Calculated properties

Task: estimate the r2SCAN meta-GGA result for K₂AgNbS₄ in Fddd.
Answer: enthalpy of formation -1.2 eV per atom

Q: What does r2SCAN meta-GGA give for Mn₃CrS₆ in R3̄?
A: The modulus of elasticity in shear is 27 GPa and the Young's modulus is 71 GPa.